According to Boltzmann equation in r²SCAN+U, KTlTi2V2O10 (Pna21) (temperature: 300) has a mean relative phonon linewidth at 300 K (r2SCAN+U) of 4.4 % and a relative coherence contribution to the lattice thermal conductivity at 300 K (r2SCAN+U) of 70 %.

At the Boltzmann equation in r²SCAN+U level, Cu3W2O9 (Pnma) (temperature: 300) shows a mean relative phonon linewidth at 300 K (r2SCAN+U) of 15.3 %.

According to Boltzmann equation in r²SCAN+U, monoclinic NaNiO2 (temperature: 300) has a mean relative phonon linewidth at 300 K (r2SCAN+U) of 1.6 % and a coherence fraction κC/κL at 300 K (r2SCAN+U, BTE) of 1.00 %.